Computed values

formula & space group & theory & remark & result \\
\hline
Cu$_2$FeSiSe$_4$ & Fmm2, orthorhombic & M06-SX & - & total magnetic moment per atom 0.0 Bohr magnetons per atom \\
ordered InP$_{0.6}$Sb$_{0.4}$ & I$\bar{4}$m2, tetragonal & DFT (LDA) & doubtful: it includes the strain energy of another functional's geometry & E$_f$ -0.1 eV/atom \\